Calculations on the band of the N-N stretch of NH2 bonded to N and Ru (mixed with the wag of NH2 bonded to N and Ru; one mode per cell) at the reacting site after the step O-Ru(EtCp)* + N2H4 → O-Ru(NHNH2)* + EtCpH (earlier: Ru(EtCp)(dmpd) binds at O-H and loses dmpd as Hdmpd; dmpd = 2,4-dimethylpentadienyl) on α-cristobalite SiO2(101) with 4.9 single silanols per nm² (1.6 nm² cell) with r2SCAN+rVV10 (remark: not checked against measurements; the product may have lower forms) yield a surface-normal component of the infrared intensity per cell of 0.0 km/mol.